DFT results

At the r2SCAN+rVV10 level, the etch step *RuCl3 + *Cl → RuCl4(g) (the Ru is an adatom, and takes Cl from the terrace) on Ru(0001) with a terrace Cl density of 6.0 per nm² (surface area of 1.01 nm² per cell) shows a Ru-Cl distance at the transition state (a bond that the reaction forms) of 3.05 Å, a Ru-Cl distance at the transition state (a bond that the reaction breaks, shorter of two) of 2.37 Å, a Ru-Cl distance at the transition state (a bond that the reaction breaks, longer of two) of 2.48 Å and a lower bound on the transition state's imaginary frequency of 21 cm-1.